DFT results

An In atom (with a share of the trapped electrons; neighbours O at 2.10, 2.14, 2.17 and 2.38 Å; nearest metal In at 2.80 Å; 2.7 Å from the defect) at interstitial H (charge -1; as a hydroxyl; nearest metals Zn at 2.2 Å, Ga at 2.4 Å, Ga at 2.6 Å, In at 2.7 Å and Ga at 3.1 Å) in amorphous InGaZnO4 (a-InGaZnO4) was studied in r2SCAN (remark: a learned potential made the glass; the structure isn't a minimum in HSE06; metals trap two of the electrons, and in HSE06 such forms are almost never as stable as charge +1; includes a lasting rearrangement of the glass), where its excess s-electron population in the atomic sphere over that of the same atom in the absence of the defect equals 0.09.